a single Ir adatom on W(110) under 3% of biaxial tension; RPBE (remark: the same calculation in r2SCAN+rVV10 missed its lab check on metal adatoms); adatom adsorption energy, E_ads = E(slab+atom) − E(slab) − E(atom): -7.126 eV
MgCl2(10-14), reaction Mg(CO)2* + 2 Cl* → Mg vacancy + MgCl2(CO)2(g) at a top Mg atom (originally bonded to 5 Cl), 1.56 nm² cell; r2SCAN+rVV10 (remark: not checked against measurements; a state may be metastable); etch product desorption energy: 2.56 eV
amorphous-phase InGaZnO4, O atom (bonded to 1 In and 3 Zn at 1.94 to 2.33 Å), defect-free, melt-quenched sample 1; HSE06 on r2SCAN geometries (remark: such values missed their lab check; a learned potential made the glass); NQCC C_Q for ¹⁷O: 3.90 MHz
TiB2 (P6/mmm), interstitial Co; r2SCAN; Co Bader charge: -0.39 e; atomic magnetic moment of cobalt: 0.0 Bohr magnetons; Ω_rel: 15.5 Å³; nearest Co–Ti separation: 1.89 Å; nearest Co–B separation: 1.90 Å
bare Mo(110), GaCl3 adsorbed on a full inhibitor layer of butanethiol (bound by BuSH → C4H9S* + ½ H2; 5.9 per nm²), 1.54 nm² cell; r2SCAN+rVV10 (remark: not checked against measurements); adsorption energy of the intact molecule, negative when bound: -0.44 eV
reaction RuO(EtCp)* → Ru(EtCp)* + O* on Ru(10-11); harmonic transition-state theory on r2SCAN+rVV10//rev-vdW-DF2 (remark: the same calculation in rev-vdW-DF2 missed its lab check on barriers); log10 k_fwd (s⁻¹) at 200 °C: 10.6; log10 k_fwd (s⁻¹) at 300 °C: 11.0; log10 k_fwd (s⁻¹) at 400 °C: 11.3; log10 of the reverse rate coefficient in s⁻¹ per surface site at 300 °C, for unit coverages of the reacting species: 6.1
monoclinic HfO2 (P21/c, monoclinic), substitutional gold impurity at the hafnium site (Au_Hf), charge state +1; r2SCAN; Bader effective charge of an individual O atom at a distance of 3.4 Å from the defect center: -1.29 e; Hf Bader charge averaged over 2 atoms located 3.6 Å from the center of the defect: 2.66 e; Bader effective charge of an individual O atom at a distance of 3.6 Å from the defect center: -1.29 e; Bader effective charge of an individual O atom at a distance of 4.3 Å from the defect center: -1.33 e
SrTiO3 (perovskite, 8 f.u. cell, 4 La in place of Sr, 4 Sc in place of Ti), stress-free P1 structure, one SQS configuration, axes of the pseudocubic cell with a ≤ b ≤ c; PBEsol on r2SCAN+rVV10 geometries (remark: not checked against measurements); mean Born dynamical charge of titanium in the a direction: 5.94 e; average Born dynamical charge of Ti along b: 5.91 e; site-averaged BEC of Ti along c: 5.97 e; mean Born dynamical charge of scandium in the a direction: 4.38 e; average Born dynamical charge of Sc along b: 4.34 e; site-averaged BEC of Sc along c: 4.62 e
rock salt ScAs (Fm-3m, cubic), geometry optimized at the r²SCAN level; LAK + Boltzmann transport with a constant mean free path (remark: not checked against measurements); transverse Lorentz-force magnetoresistance Δρ/ρ (mean over three axes, B × MFP = 100 T nm): 1.4 %; transverse Lorentz-force magnetoresistance Δρ/ρ (mean over three axes, B × MFP = 1000 T nm): 79 %; relative resistivity change from orbital motion in a longitudinal magnetic field, averaged over three axes at Bℓ = 100 T nm: 0.090 %; relative resistivity change from orbital motion in a longitudinal magnetic field, averaged over three axes at Bℓ = 1000 T nm: 1.4 %
gas-phase reaction GaMe2(iPr) → GaHMe2 + propene; ωB97M-V//PBE0-D3(BJ) (remark: not checked against measurements); ΔH_298K for the reaction: 92.2 kJ mol⁻¹; Gibbs free energy of reaction at 298 K and 1 bar: 47 kJ mol⁻¹; Gibbs free energy of reaction at 500 K and 1 bar: 14 kJ mol⁻¹; Gibbs free energy of reaction at 700 K and 1 bar: -18 kJ mol⁻¹
gaseous RhCl2(OH), name: dichloro(hydroxo)rhodium; binary-encounter-Bethe (BEB) theory on Hartree-Fock orbitals with an ωB97M-V threshold (remark: not checked against measurements; Hartree-Fock's electronic state may differ from DFT's; a ground state's spin is unsure); maximum total ionisation cross section by electron impact: 12.1 Å²; E(σ_max) for electron-impact ionization: 81 eV
substitutional Ru on Al sites at the Σ27 (1 -4 1)/(-11 -4 5) asymmetric grain boundary (35.4°) of CsCl-type RuAl, areal antisite concentration of 1.77 nm⁻², lowest-energy geometry obtained; r2SCAN + Landauer transport (remark: this method missed its lab check on pure metals' clean boundaries; includes any change in the boundary's own structure; without spin, though a magnetic state lies lower); added area-specific resistance vs. the undoped boundary: 0.22 fΩ m²
(0001)-oriented α-Al2O3 with a hydroxylated surface (15.3 bridging OH sites/nm²), band of the antisymmetric Mo-F stretch of F bonded to Mo (mixed with the bend of OH bonded to two Al; the lower in wavenumber of 2 such; one mode per cell) at the reacting site after the step O-H* + MoF6 → O-MoF5* + HF, cell covering 1.4 square nanometres; PBEsol (remark: such values missed their lab check in r2SCAN+rVV10; the product may have lower forms; less sure, as it couples to atoms that were held); vibrational frequency in the harmonic approximation: 537 cm^-1
polar Pca2₁ HfO2 containing Sc on 6.25% of cation sites together with compensating O-site vacancies on 1.56% of O sites, film orientation (111), +1% biaxial strain, Hf30Sc2O63 simulation cell, one quasi-random structure; PBEsol (remark: not checked against measurements); calculated band gap (counting any defect levels): 3.56 eV
OH/H-terminated Si(100)-(2×1) (one of each per dimer, all OH on the same side of the dimer row), Cl atom (in Cl3Hf; bonded to Hf; one of 3 alike) of the adsorbed product of the step O-H* + HfCl4 → O-HfCl3* + HCl, adsorption density 0.85 nm⁻²; r2SCAN on r2SCAN+rVV10 geometries (remark: the product may have lower forms); ground-state Bader charge of Cl: -0.64 e; net Bader charge of the core-ionized chlorine atom, core-hole charge included: 0.09 e; adsorbate's uptake of Bader electrons in response to core ionisation (overstates the charge transfer): 0.17; max–min spread in initial-state Cl 2p3/2 chemical shifts among like atoms: 0.23 eV
Hf1 N1 (Fm-3m, cubic), molybdenum interstitial defect (Mo_i); optB86b-vdW on r2SCAN geometries (remark: not checked against measurements); impurity formation energy of Mo with μ_Mo = E_bulk(Mo): 10.45 eV
amorphous Ga2O3, O atom (neighbours Ga at 1.83 Å (which has 4 O), Ga at 1.86 Å (4 O), Ga at 1.96 Å (6 O); 3.93 Å from the defect) at an O vacancy holding one H (charge -1; as H on metal; the missing O was bonded to 4 Ga; nearest metals Ga at 1.2 Å, Ga at 1.5 Å, Ga at 3.2 Å, Ga at 3.4 Å and Ga at 3.4 Å); LAK ΔSCF on r2SCAN geometries (remark: not checked against measurements; a learned potential made the glass; metals trap two of the electrons, and in HSE06 such forms are almost never as stable as charge +1; without the cell's charged background, about 0.2 eV higher per unit of positive charge); O 1s core-level binding energy shift relative to the O average in the defect-free film: -0.57 eV
the gas-phase reaction Mo(NtBu)2(StBu)2 → Mo(NtBu)2(SH)(StBu) + Me2C=CH2; ωB97M-V (remark: not checked against measurements); one-step activation enthalpy at 298 K: 208.6 kJ mol⁻¹; ΔG‡ (298 K, 1 bar), one step: 201 kJ mol⁻¹; ΔG‡ (500 K, 1 bar), one step: 197 kJ mol⁻¹; ΔG‡ (700 K, 1 bar), one step: 193 kJ mol⁻¹; Δ‡S (one step, 298 K, 1 bar): 24 J/(mol K)
gaseous SiF3(NHMe), name: trifluoro(methylamino)silane; PBE0-D3(BJ)//ωB97X-D3(BJ) (remark: not checked against measurements; the ion is at best metastable; a dipole-bound anion wouldn't show in this basis); EA_adiab: -0.70 eV
gaseous IrO2(OH), name: hydroxodioxoiridium; ωB97M-V//ωB97X-D3(BJ) (remark: not checked against measurements; unsure, as CCSD(T) disagrees); vertical electron affinity: 1.96 eV
amorphous In-Ga-Zn oxide (In:Ga:Zn = 1:1:2), Zn atom (neighbours O at 2.03, 2.03, 2.07, 2.19 and 2.23 Å; H at 1.78 Å; nearest metal In at 3.13 Å; 1.78 Å from the defect) at interstitial H (charge 0; as H on metal; nearest metals Zn at 1.8 Å, Ga at 2.7 Å, Zn at 2.9 Å, In at 2.9 Å and In at 3.2 Å); LAK on r2SCAN geometries (remark: a learned potential made the glass; the structure isn't a minimum in HSE06; this form is never the stable one in HSE06); integrated s spin density within the atom's PAW sphere: 0.000 electrons; p component of the local spin magnetization in the PAW sphere: 0.016 electrons; on-site d spin population (PAW sphere): 0.061 electrons
Co(0001) (clean surface), F atom (bonded to C; one of 6 alike) of intact adsorbed hexafluorobutadiene, adsorption density 1.19 nm⁻²; PBEsol ΔSCF on r2SCAN+rVV10 geometries (remark: not checked against measurements); F 1s core-electron binding energy (CEBE) shift vs. isolated C4F6 (F attached to C, 1.35 Å from the adjacent heavy atom), with the work function of the surface without adsorbate added: -2.53 eV
amorphous indium zinc oxide with an atomic In:Zn ratio of 1:1, O atom (bonded to 2 In and 2 Zn; 2.84 Å from the defect) at an O vacancy holding one H (charge +1; as H on metal; the missing O was bonded to 1 In and 3 Zn; nearest metals Zn at 1.9 Å, In at 1.9 Å, Zn at 2.1 Å, Zn at 2.6 Å and Zn at 3.3 Å); HSE06 on r2SCAN geometries (remark: such values missed their lab check; a learned potential made the glass); NQCC C_Q for ¹⁷O: -2.90 MHz
bare Cu(111) slab, reaction RuO4 → RuO3* + O* at a full inhibitor layer of benzenethiol (bound by PhSH → C6H5S* + ½ H2; 5.4 per nm²), cell footprint 1.48 nm²; optB88-vdW//r2SCAN+rVV10 (remark: not checked against measurements; the top may be a constrained point on the way into the layer); TS energy relative to separated reactants: 3.00 eV; change in transition-state energy due to the inhibitor (inhibited − uninhibited, most favorable site on each): 4.90 eV